Simulation summary

* MnSi in contact with amorphous HfSiO4: DFT (r2SCAN) (remark: a learned potential made the glass) vacuum work function of the electrode cleaved from the insulator 4.76 eV, work of adhesion Wad for rigid separation 0.697 J m-2
* Os on amorphous ZrO2: DFT (r2SCAN) (remark: a learned potential made the glass) vacuum work function of the electrode cleaved from the insulator 4.88 eV, work of adhesion Wad for rigid separation 2.54 J m-2